DFT results

[dielectric-dependent r2SCAN hybrid on r2SCAN geometries] GaAs (#216), interstitial Li at the core of the pure-edge Lomer dislocation with As core atoms, Burgers vector 1/2⟨110⟩, line along ⟨110⟩, glide plane (001), core structure: 5/7 ring, one defect per 16.0 Å of line (remark: the same calculation in r2SCAN missed its lab check in Si; may be much too strong, as the cell's other dislocations add to the shear; only the best place tried, as it's hardly bound or is repelled; includes the potential of a charged line, which depends on the cell; the crystal between the cell's cores is strongly sheared): binding energy to the dislocation (positive if they attract, charge +1) = -0.02 eV
[RPBE on PBEsol geometries] Ta (#229), Ta interstitial at the 1/2⟨111⟩ edge dislocation, Burgers vector b = 1/2⟨111⟩, ξ = ⟨112⟩, glide on (110), linear defect density of 1 per 8.0 Å (remark: the same calculation in r2SCAN missed its lab check; may not be converged with the cell's size): binding energy to the dislocation (positive if they attract) = 3.99 eV
[r²SCAN] SiC (#186), substitutional Sc on the Si site at the C core of the basal 30° Shockley partial dislocation, 4H polytype, Burgers vector 1/3⟨1-100⟩, line along ⟨11-20⟩, glide plane (0001), core structure: glide set, with its core atoms paired along the line, one defect per 12.3 Å of line (remark: this method missed its lab check in Si): binding energy to the dislocation (positive if they attract, charge -1) = 0.96 eV, binding energy to the dislocation (positive if they attract, charge 0) = 1.54 eV
[HSE06 on r2SCAN geometries] InP (#216), O_P at the P core of the 30° Shockley partial dislocation, Burgers vector 1/6⟨112⟩, line along ⟨110⟩, glide plane (111), core structure: glide set, with its core atoms paired along the line, one defect per 16.7 Å of line (remark: the same calculation in r2SCAN missed its lab check in Si; includes the potential of a charged line, which depends on the cell): binding energy to the dislocation (positive if they attract, Fermi level 0.55 eV above the valence band) = 0.65 eV, binding energy to the dislocation (positive if they attract, Fermi level 1.29 eV above the valence band) = 1.98 eV
[r²SCAN] Si (Fd-3m), As on Si's site at the perfect screw dislocation, Burgers vector 1/2⟨110⟩, line along ⟨110⟩, core structure: glide set, reconstructed with a double period, one defect per 15.4 Å of line (remark: this method missed its lab check): binding energy to the dislocation (positive if they attract, charge +1) = 0.09 eV
[r²SCAN] AlAs (#216), Mn_Al at the As core of the 90° Shockley partial dislocation, Burgers vector 1/6⟨112⟩, line along ⟨110⟩, glide plane (111), core structure: glide set, with the double-period reconstruction, one defect per 16.1 Å of line (remark: this method missed its lab check in Si; includes the potential of a charged line, which depends on the cell): binding energy to the dislocation (positive if they attract, Fermi level 0.78 eV above the valence band) = 0.81 eV, binding energy to the dislocation (positive if they attract, Fermi level 1.18 eV above the valence band) = 0.81 eV
[HSE06 on r2SCAN geometries] GaSb (#216), vacant Ga site at the Ga-core 90° Shockley partial dislocation, Burgers vector 1/6⟨112⟩, line along ⟨110⟩, glide plane (111), core structure: glide set, with the double-period reconstruction, one defect per 17.3 Å of line (remark: the same calculation in r2SCAN missed its lab check in Si; includes the potential of a charged line, which depends on the cell; an electronic state is unsure): binding energy to the dislocation (positive if they attract, Fermi level at mid-gap, charge +1 at the core and -3 in the bulk) = 1.13 eV, binding energy to the dislocation (positive if they attract, charge -1) = 1.18 eV
[HSE06 on r2SCAN geometries] AlSb (#216), Sb_Al at the Al core of the 90° Shockley partial dislocation, Burgers vector 1/6⟨112⟩, line along ⟨110⟩, glide plane (111), core structure: glide set, with the double-period reconstruction, one defect per 17.5 Å of line (remark: the same calculation in r2SCAN missed its lab check in Si): binding energy to the dislocation (positive if they attract, charge 0) = 0.57 eV
[r²SCAN] Ge (#227), substitutional W on the Ge site at the 30° Shockley partial dislocation, Burgers vector 1/6⟨112⟩, line along ⟨110⟩, glide plane (111), core structure: glide set, with its core atoms paired along the line, one defect per 16.1 Å of line (remark: this method missed its lab check in Si): binding energy to the dislocation (positive if they attract, charge 0) = 0.26 eV